Computed values

Within PBEsol, Mg4ZnCdO6 [C2] is found to have a calculated bandgap of 1.94 eV.
HfAlGe [Cmcm] (+0.75% biaxial strain in the (001) plane) was studied in LDA (VWN), where its density of states N(E) averaged over approximately EF ± 0.2 eV equals 0.426 states/eV per atom.
Within LDA, ZnCd2S3 [P3m1] is found to have an atomic volume of 21.9 A^3/atom.
Within PBEsol, Al2RhNiRu2 [P4mm] (at 5 GPa) is found to have an atomic volume of 12.5 A^3/atom.